Computed values

Crystal, Symmetry, Method, Result
Mg2Ag2Zn3, C2/m, r²SCAN, elastic constant C46 7.6 GPa
Sr-Zn-In compound SrZn₂In₃, #12, r²SCAN, real part ε1 of the complex permittivity for 633 nm light -9.6; absorptive part ε2 of the complex permittivity for 633 nm light 27
YNbCo₄B₄ (yttrium niobium cobalt boride), #123, r²SCAN, Vzz at the Y nucleus -7.89 ×10²¹ V/m²; EFG asymmetry parameter η at the Y site 0.00; Vzz at the Nb nucleus -8.24 ×10²¹ V/m²; EFG asymmetry parameter η at the Nb site 0.00; absolute value of eQV_zz/h at the niobium nucleus 63.7 MHz; highest NQR transition frequency for Nb 10.6 MHz
PdAg2Zn, P4/mmm, r²SCAN, elastic constant C11 166 GPa; elastic constant C12 113 GPa; elastic constant C13 107 GPa; elastic constant C33 169 GPa; elastic constant C44 63.3 GPa; elastic constant C66 65.0 GPa
La-Ag compound La₅Ag₃, #193, r²SCAN, ⟨V_Bader⟩(La) 29.4 Å3; ⟨V_Bader⟩(Ag) 33.4 Å3
Cr-Mn-Fe compound CrMn₂Fe₅, #139, r²SCAN, bare plasma frequency ωpl 3.89 eV; root-mean-square Fermi velocity 3.07 ×10⁵ m/s; product of resistivity and mean free path 12.0 ×10⁻¹⁶ Ω m²; minimum plasma frequency 3.72 eV; maximum plasma energy ħω_p 3.97 eV; product of resistivity and electron mean free path along the most favourable axis 11.5 ×10⁻¹⁶ Ω m²
C₆H₆N₄NiS₂, #19, r2SCAN+rVV10 shifted to the HSE06 gap, static refractive index n(0) 1.80; optical permittivity ε_opt 3.24; refractive index at a wavelength of 589 nm 1.84; optical birefringence (λ → ∞) 0.145; birefringence at 589 nm 0.137; constringence 26
RbLiPaS₃ (rubidium lithium protactinium sulfide), #11, r2SCAN+rVV10 shifted to the HSE06 gap, index of refraction at 589 nm along a principal axis tilted 33° from a 2.03; refractive index at 589 nm for light polarized at 54° to b 2.32; refractive index at 589 nm for light polarized at 36° to b 2.35
Mg-Rh-Zn compound Mg₃Rh₂Zn₄, #12, r²SCAN, elastic constant C11 173 GPa; elastic constant C12 85.7 GPa; elastic constant C13 61.8 GPa; elastic constant C22 119 GPa; elastic constant C23 97.6 GPa; elastic constant C33 143 GPa
Ac₂GeBr₂, #164, r2SCAN+rVV10 shifted to the HSE06 gap, ordinary refractive index at 589 nm 2.33; RI at 589 nm (along c) 3.11
Mg₉Si₅ (magnesium silicide), #148, r²SCAN, electron effective mass 0.31 m_e
SrPt₃Si₂ (strontium platinum silicide), #194, r²SCAN, ΔHf -0.88 eV/atom